First-principles data

BeHgCdSe3 (space group Imm2); HSE; theoretical minimum direct band gap: 1.310 eV
AgHg2GaSe4 (space group I-42m); GGA-PBEsol (remark: without LO-TO splitting); ω_max(Γ): 229 cm^-1
Mo1 Si4 Ti1 V2 (space group Pmm2); HSE (remark: doubtful: it relaxed to a cell whose proportions differ from the given one's by over 8%); theoretical bandgap: 0.00 eV
2H-YCuO2; PBE0; theoretical bandgap: 4.74 eV [measured: YCuO2 (phase not stated): optical gap 3.5 eV]
Al2 Ga1 N4 Y1 (space group Pmm2); GAM; bulk modulus B0: 145 GPa
Sb1 Ta2 Ti1 (space group Ama2); revTPSS (remark: doubtful: it includes the strain energy of another functional's geometry); formation energy from the elements: -0.27 eV/atom
Re4CoNiSn6 (space group Immm); SevenNet-0 (machine-learned potential); Hill shear modulus: 19.51 GPa; polycrystalline Young's modulus (Hill): 55.33 GPa; maximum phonon frequency at Γ (simulation cell): 206.3 cm^-1; isotropic Poisson ratio (VRH): 0.418; polycrystalline longitudinal sound velocity: 3.570 km s⁻¹; polycrystalline transverse sound velocity: 1.337 km s⁻¹
Pt3 Si1 (space group C2/m); HSE; theoretical bandgap: 0.00 eV